Calculated properties

Within DFT-r2SCAN, TaCu$_{3}$Zn$_{2}$ [P4/mmm, #123] is found to have an interband ε2 (3 eV) of 13 and an interband ε2 (5 eV) of 8.3.
Within DFT-r2SCAN, WMoCr [P3m1, #156] is found to have an interband ε2 (0.5 eV) of 32, an interband ε2 (0.75 eV) of 35, an interband ε2 (1 eV) of 44, an interband ε2 (1.25 eV) of 56, an interband ε2 (1.5 eV) of 37 and an interband ε2 (2 eV) of 31.
Within DFT-r2SCAN, LaHfTiIr$_{2}$ [I-4m2, #119] is found to have an interband ε2 (0.5 eV) of 59, an interband ε2 (0.75 eV) of 30, an interband ε2 (1 eV) of 25, an interband ε2 (1.25 eV) of 22, an interband ε2 (1.5 eV) of 25 and an interband ε2 (2 eV) of 20.
Within DFT-r2SCAN, CaLa2Au8 [C2/m] is found to have an interband ε2 (0.5 eV) of 69, an interband ε2 (0.75 eV) of 54, an interband ε2 (1 eV) of 46, an interband ε2 (1.25 eV) of 30, an interband ε2 (1.5 eV) of 27 and an interband ε2 (2 eV) of 13.
Within DFT-r2SCAN, Nb$_{3}$Co$_{5}$ [Cmmm, #65] is found to have an interband ε2 (0.5 eV) of 51, an interband ε2 (0.75 eV) of 42, an interband ε2 (1 eV) of 36, an interband ε2 (1.25 eV) of 31, an interband ε2 (1.5 eV) of 31 and an interband ε2 (2 eV) of 29.
Within DFT-r2SCAN, La$_{4}$Rh$_{2}$In$_{5}$ [P2/m, #10] is found to have an interband ε2 (3 eV) of 11 and an interband ε2 (5 eV) of 7.4.
Within DFT-r2SCAN, Ta$_{5}$Al$_{2}$Sn [Fmmm, #69] is found to have an interband ε2 (0.5 eV) of 67, an interband ε2 (0.75 eV) of 33, an interband ε2 (1 eV) of 29, an interband ε2 (1.25 eV) of 29, an interband ε2 (1.5 eV) of 25 and an interband ε2 (2 eV) of 22.
Within r²SCAN+rVV10, CsCl-type dysprosium antimonide is found to have an interband ε2 (3 eV) of 14 and an interband ε2 (5 eV) of 7.7.
IrPdIn$_{2}$ [P4/mmm, #123] was studied in DFT-r2SCAN, where its interband ε2 (0.5 eV) equals 20, its interband ε2 (0.75 eV) equals 14, its interband ε2 (1 eV) equals 12, its interband ε2 (1.25 eV) equals 12, its interband ε2 (1.5 eV) equals 11 and its interband ε2 (2 eV) equals 14.
Zr$_{2}$AgIn$_{2}$ [C2/m, #12] was studied in DFT-r2SCAN, where its interband ε2 (0.5 eV) equals 72, its interband ε2 (0.75 eV) equals 51, its interband ε2 (1 eV) equals 38, its interband ε2 (1.25 eV) equals 33, its interband ε2 (1.5 eV) equals 26 and its interband ε2 (2 eV) equals 19.
MgPd$_{6}$Cu$_{2}$ [P-3m1, #164] was studied in DFT-r2SCAN, where its interband ε2 (0.5 eV) equals 105, its interband ε2 (0.75 eV) equals 69, its interband ε2 (1 eV) equals 43, its interband ε2 (1.25 eV) equals 31, its interband ε2 (1.5 eV) equals 26 and its interband ε2 (2 eV) equals 16.
Within DFT-r2SCAN, Sc$_{2}$Ni$_{4}$Ga$_{3}$ [Cmce, #64] is found to have an interband ε2 (0.5 eV) of 83, an interband ε2 (0.75 eV) of 57, an interband ε2 (1 eV) of 37, an interband ε2 (1.25 eV) of 28, an interband ε2 (1.5 eV) of 22 and an interband ε2 (2 eV) of 17.
Within r²SCAN+rVV10, indium monotelluride [P6$_{3}$/mmc, #194] is found to have an interband ε2 (3 eV) of 22 and an interband ε2 (5 eV) of 7.8.
Within DFT-r2SCAN, Zr$_{2}$Ir$_{3}$PtSi$_{4}$ [P-4m2, #115] is found to have an interband ε2 (0.5 eV) of 36, an interband ε2 (0.75 eV) of 26, an interband ε2 (1 eV) of 22, an interband ε2 (1.25 eV) of 23, an interband ε2 (1.5 eV) of 28 and an interband ε2 (2 eV) of 19.
Within DFT-r2SCAN, Ag$_{2}$Au$_{6}$Sb [C2/m, #12] is found to have an interband ε2 (3 eV) of 8.2 and an interband ε2 (5 eV) of 4.9.
Within DFT-r2SCAN, Y$_{3}$Mg$_{3}$Pd$_{2}$Al [P-62m, #189] is found to have an interband ε2 (0.5 eV) of 81, an interband ε2 (0.75 eV) of 48, an interband ε2 (1 eV) of 31, an interband ε2 (1.25 eV) of 27, an interband ε2 (1.5 eV) of 22 and an interband ε2 (2 eV) of 19.